diamond-cubic Ge [Fd-3m]; PET-OMAD-S (machine-learned potential); longitudinal speed of sound in a polycrystal 4.681 km/s; transverse speed of sound in a polycrystal 2.731 km/s; elastic Debye temperature 318.0 K [lab value: longitudinal speed of sound = 5.41 km/s, transverse speed of sound = 3.1 km/s (293 K), Debye temperature = 374 K (pure)]
ordered InSb0.25P0.75 [P-43m]; PET-MAD-S 1.6 (machine-learned potential); longitudinal speed of sound in a polycrystal 4.324 km/s; transverse speed of sound in a polycrystal 2.300 km/s; elastic Debye temperature 252.5 K
ordered Cs0.75Rb0.25Br0.5I0.5 [I4mm]; PBEsol; longitudinal speed of sound in a polycrystal 2.346 km/s; transverse speed of sound in a polycrystal 1.329 km/s; elastic Debye temperature 127.6 K
Al3PSbAs [Cm]; PET-OMAD-S (machine-learned potential); longitudinal speed of sound in a polycrystal 5.533 km/s; transverse speed of sound in a polycrystal 3.061 km/s; elastic Debye temperature 352.6 K
ordered In0.6Al0.2Ga0.2As [Cm]; PBEsol; longitudinal speed of sound in a polycrystal 4.432 km/s; transverse speed of sound in a polycrystal 2.452 km/s; elastic Debye temperature 275.0 K
Si3As4 [P-43m]; RPBE; longitudinal speed of sound in a polycrystal 5.046 km/s; transverse speed of sound in a polycrystal 3.039 km/s; elastic Debye temperature 353.1 K
VNiSi [F-43m]; PET-OMat-S (machine-learned potential); longitudinal speed of sound in a polycrystal 6.748 km/s; transverse speed of sound in a polycrystal 3.600 km/s; elastic Debye temperature 501.2 K
zinc-blende GaAs [F-43m]; optB88-vdW; longitudinal speed of sound in a polycrystal 4.703 km/s; transverse speed of sound in a polycrystal 2.796 km/s; elastic Debye temperature 318.7 K [lab value: longitudinal speed of sound = 5.24 km/s, transverse speed of sound = 3.35 km/s (300 K), Debye temperature = 346 K (zincblende, from elastic constants)]
ordered Al0.6In0.2Ga0.2As [Pm]; PET-OMAD-S+D3(BJ) (machine-learned potential); longitudinal speed of sound in a polycrystal 4.948 km/s; transverse speed of sound in a polycrystal 2.678 km/s; elastic Debye temperature 312.2 K
NbAl12 [Im-3]; PET-OMAD-S (machine-learned potential); longitudinal speed of sound in a polycrystal 6.611 km/s; transverse speed of sound in a polycrystal 3.317 km/s; elastic Debye temperature 431.7 K
cubic indium(III) nitride; PBEsol+D3 (remark: doubtful); longitudinal speed of sound in a polycrystal 5.247 km/s; transverse speed of sound in a polycrystal 2.549 km/s; elastic Debye temperature 340.5 K [lab value: InN (P63mc): Debye temperature = 660 K (calorimetric, fit over narrow temperature range, heat capacity Debye fit)]
ThSc3As4 [Pm-3m]; PBEsol; longitudinal speed of sound in a polycrystal 5.159 km/s; transverse speed of sound in a polycrystal 2.947 km/s; elastic Debye temperature 347.0 K
RuRhCo2 [P4/mmm]; PBE; longitudinal speed of sound in a polycrystal 6.194 km/s; transverse speed of sound in a polycrystal 3.517 km/s; elastic Debye temperature 502.9 K
ordered Cd0.25Hg0.75Se [P-43m]; PBE (remark: doubtful); longitudinal speed of sound in a polycrystal 2.906 km/s; transverse speed of sound in a polycrystal 1.308 km/s; elastic Debye temperature 140.4 K
cubic cesium lead trifluoride [Pm-3m]; PBEsol; longitudinal speed of sound in a polycrystal 3.507 km/s; transverse speed of sound in a polycrystal 1.780 km/s; elastic Debye temperature 212.2 K
In6SbAs2P3 [P31m]; PBE; longitudinal speed of sound in a polycrystal 4.095 km/s; transverse speed of sound in a polycrystal 2.248 km/s; elastic Debye temperature 242.8 K